Simulation summary

With rMS-RPBEl, we obtain for Ru2AlSn (P4/mmm) (remark: doubtful: it includes the strain energy of another functional's geometry) an E_mix (ref. RuAl and RuSn, both Pm-3m) of -16.03 meV atom⁻¹.